Calculated properties

1. Pt₆Si₅ (space group P2₁/m, #11), ε_[010] = -3%, uniaxial: r²SCAN lattice constant a 6.270 Å, lattice constant b 3.423 Å, lattice constant c 15.57 Å, density 13.05 g/cm³, mean distance to the nearest neighbour 2.396 Å, shortest distance from Pt to its first shell of neighbours 2.339 Å; vs expt.: unstrained Pt6Si5 (P21/m): density 13.373 g/cm³ (X-ray)
2. SnMoSe₄ (space group P2/m, #10): LDA lowest optical phonon at the zone centre (negative if imaginary) 15.57 cm⁻¹
3. PtTiSe₂Te₂ (space group Pm, #6): HSE06 computed band gap 0.00 eV
4. ZnHgSSe (space group R3m, #160), (0001) biaxial strain, ε = +3%: Stillinger-Weber (force field) energy relative to the unstrained cell 16.32 meV/atom, mean in-plane stress, positive in tension 3.563 GPa